Relaxed structures from a DFT study of the gas-phase insertion WH2Cp2 + GeH2 → WH(GeH3)Cp2

They can include metastable forms and fragments. Learned potentials proposed many of the starting structures.

The reactants' complex (10 C, 1 Ge, 14 H and 1 W atoms, singlet), relaxed in ωB97X-D3(BJ):
26
pbc="F F F"
W 0.212 0.041 0.033
C 1.527 -0.375 -1.772
H 2.506 -0.846 -1.71
C 1.276 1.028 -1.813
H 2.024 1.813 -1.719
C -0.116 1.229 -1.95
H -0.62 2.194 -1.948
C -0.769 -0.041 -2.021
H -1.835 -0.203 -2.165
C 0.26 -1.035 -1.928
H 0.11 -2.11 -2.007
C -1.066 -1.261 1.394
H -2.132 -1.414 1.241
C 0.012 -2.032 0.85
H -0.094 -2.904 0.208
C 1.255 -1.499 1.34
H 2.253 -1.882 1.141
C 0.931 -0.425 2.22
H 1.644 0.198 2.756
C -0.474 -0.273 2.242
H -1.019 0.504 2.775
H 1.407 1.127 0.527
H -0.543 1.549 0.509
Ge -2.434 1.538 0.338
H -2.255 2.144 1.805
H -2.06 2.933 -0.346
